Simulation summary

Formula	Case	Method	Remark	Result
Hf<sub>0.5</sub>Zr<sub>0.5</sub>O<sub>2</sub>:Sr (Pca2₁, 3.12% cation-site substitution, 1.56% of O sites vacant for charge balance)	film orientation (001), biaxial strain +1%, alloy model: one Zr<sub>16</sub>Hf<sub>15</sub>SrO<sub>63</sub> SQS, domain state: single, tensor axes: 1 = long axis, 3 = P direction from the fluorite reference	r2SCAN	not checked against measurements	d<sub>33</sub>,f along the film normal -4.62 pm/V
α-MoO<sub>3</sub>(010) (initially bare) after replacement of 10.8 O/nm² with 2 F per O	cell area 1.29 nm²	r²SCAN+rVV10	a rebuilt layer, which a real surface needn't reach; the slab may be too thin	mean Bader charge of added F bonded to 1 Mo -0.59 e; average F-Mo distance for added F with 1 bonded Mo neighbors 1.852 Å
an α-In2Se3-type monolayer of Ga2S3	at +1% biaxial strain, relaxed from a polar start, fourfold metal below and sixfold above	PBEsol	not checked against measurements	a 3.623 Å; thickness d (outermost atomic plane to outermost atomic plane) 5.87 Å; height of the middle anion above the metals' mean 0.340 Å; vertical 2D polarization (up is positive) -12.86 pC/m; electrostatic potential difference (top vacuum minus bottom vacuum) -1.453 V; mean in-plane 2D stress (positive if tensile) 1.42 N/m
substitutional N on the O site in amorphous In-Ga-O (In:Ga = 2:1)	original O-site coordination: 1 Ga + 3 In at 1.90, 2.14, 2.20 and 2.43 Å, respectively	r2SCAN	a learned potential made the glass; not checked against measurements, and a related check on crystals missed; a single hole may be bound too weakly; one site in one model	effective U of the defect 0.06 eV